## ordered Hf0.4Zr0.6S1.4Se0.6, sheet
DFT (PBEsol) results
remark: doubtful: it relaxed to a cell whose proportions differ from the given one's by over 8%
EA: 5.23 eV

## ScOCl (scandium oxide chloride) (Pmmn, No. 59), sheet, 2-layer stack
SG4 results
EA: 3.90 eV

## Ga3TeSeS, Al_Ga center (next to 1 Ga, 1 S and 2 Te) in a sheet, with 16.7% aluminum
DFT-LDA results
remark: doubtful
EA: 4.15 eV

## Na2Tl3Br5, (100) film, about 13 Å thick (on the ordered crystal's own axes), with Cs for the outermost Tl
HSE06 hybrid DFT results
EA: 1.25 eV

## PuOCl (plutonium oxide chloride) (P4/nmm, No. 129), (100) slab, 9.8 Å thick
PBEsol+U+SOC results
remark: doubtful: the run may have ended in a false, metastable or unconverged electronic or spin state
EA: 1.96 eV

## (010) ordered Ga0.8Al0.2P0.8Sb0.2 surface (Cm, No. 8), 5.9 Å thick
HISS+SOC results
EA: 4.77 eV

## PtTeCl2 (P-1, No. 2), sheet, 4-layer stack
N12-SX results
EA: 5.37 eV

## (11-20) VBaAsO6 surface (P312, No. 149), 5.0 Å thick
r2SCAN meta-GGA results
EA: 4.71 eV

## ZnBi2O4 (C2/m), (010) surface, 5.1 Å film
BEEF-vdW results
EA: 3.35 eV

## (100) Zn4CdMgO6 surface (C2/m, No. 12), 19.5 Å thick
r2SCAN meta-GGA results
EA: 4.22 eV

## (100) ordered Cs0.5Rb0.5BrF surface (I4mm, No. 107), 8.3 Å thick
HSE06 hybrid DFT results
EA: 2.41 eV

## HCdOF (Pmn21), (100) surface, 12.1 Å film
DFT (PBEsol) results
EA: 4.35 eV

## HfS2, sheet
TM results
EA: 5.04 eV

## (11-20) LaRbSe2 surface (R-3m, No. 166), 4.4 Å thick
HSEsol results
EA: 1.92 eV

## (10-10) β-tellurium(VI) oxide surface, 4.3 Å thick
HSE06 hybrid DFT results
remark: doubtful: the cells may differ in a second way, such as a distortion that only some of them made, so their differences needn't come from the stated change
EA: 6.92 eV

## (001) Ti2TaO6 surface (P42/mnm, No. 136), 4.5 Å thick
BLYP results
EA: 3.13 eV